Calculations on the reaction CH2CHCHCH2* + O* → CH2CHCHCH* + OH* on the Ru(10-15) surface with harmonic transition-state theory on r²SCAN+rVV10//rev-vdW-DF2 (remark: the same calculation in rev-vdW-DF2 missed its lab check on barriers) yield a log10 k_fwd (s⁻¹ per site, unit coverages) at 200 °C of -6.4, a log10 k_fwd (s⁻¹ per site, unit coverages) at 300 °C of -3.0, a log10 k_fwd (s⁻¹ per site, unit coverages) at 400 °C of -0.7 and a log10 of the site-normalized backward rate constant in s⁻¹ at unit coverages, 300 °C of 1.5.
With HSE06 (relaxed in HSE06), we obtain for N on O's site in amorphous In-Ga-Zn oxide (In:Ga:Zn = 3:1:2) (at an O site originally bonded to Ga at 1.88 Å, Zn at 1.98 Å, In at 2.11 Å, In at 2.27 Å) (remark: a learned potential made the glass; not checked against measurements, and a related check on crystals missed; one site in one model; may include the glass's own relaxation) an ε(+/-) − Ev of 1.27 eV.
With optB88-vdW//rev-vdW-DF2, we obtain for CH on Si-terminated tetragonal MoSi2(112) with 16.9 preadsorbed Si atoms/nm² (slab cell with a surface area of 1.24 nm²) (remark: the same calculation in rev-vdW-DF2 missed its lab check on clean surfaces; the surface itself rearranges; the layer rearranges into a lower form than its reference; the layer has a lower arrangement that the search missed) a reaction energy of formation from gaseous CH4 and gaseous H2 of 0.86 eV and a shift in adsorption energy vs. the clean surface (positive if weaker) of 0.07 eV.
Calculations on an In atom (bonded to 6 O; to 5 O without the defect; 2.76 Å from the defect) at interstitial H (charge -1; as a hydroxyl; nearest metals Zn at 2.5 Å, Ga at 2.6 Å, In at 2.8 Å, In at 2.9 Å and In at 3.0 Å) in amorphous InGaZnO_x (In/Ga/Zn molar ratio 2/3/1) with r²SCAN (remark: such values missed their lab check, which had only other elements; a learned potential made the glass; metals trap two of the electrons, and in HSE06 such forms are almost never as stable as charge +1; includes a lasting rearrangement of the glass) yield a C_Q (e²qQ/h) of ¹¹⁵In of -112 MHz and an asymmetry parameter of the nuclear quadrupole interaction of 0.53.
With r²SCAN+rVV10, we obtain for an isolated slab with 8 metal-atom layers built from bulk P21/c ZrO2 in the (110) orientation (3 HF adsorbed on each surface per 39 Å² cell) (remark: not checked against measurements; sensitive to the arrangement of H) a magnitude of the vacuum potential step across the slab of 0.00 eV and a ΔIP vs. bare film (bulk VBM reference, mean of both surfaces) of 1.93 eV.
With HSE06 + Boltzmann transport with a constant mean free path, we obtain for Nb2CP MAX phase (after r2SCAN structural relaxation) (remark: the same calculation in r2SCAN missed its lab check) a Hall carrier density at 295 K from the absolute value of the average Hall coefficient of 5.68 ×10²² cm⁻³ and a Hall mobility per nm of mean free path at 295 K of 0.873 cm²/Vs.
With CCSD(T)//ωB97X-D3(BJ), we obtain for the gas-phase dissociative electron attachment e⁻ + SiH2(nBu) → SiH(nBu)⁻ + H (remark: not checked against measurements) a thermodynamic threshold (T = 0 K) of 2.06 eV.
Calculations on an In atom (bonded to 6 O; 2.76 Å from the defect) at an O vacancy holding two H (charge 0; as two H on metals; the missing O was bonded to 1 In and 2 Ga; nearest metals Ga at 1.9 Å, Ga at 2.0 Å, In at 2.3 Å, In at 3.2 Å and Ga at 3.2 Å) in indium gallium oxide (amorphous, 3 In per 1 Ga) with r²SCAN (remark: such values missed their lab check, which had only other elements; a learned potential made the glass) yield a C_Q (e²qQ/h) of ¹¹⁵In of -202 MHz and an asymmetry parameter of the nuclear quadrupole interaction of 0.48.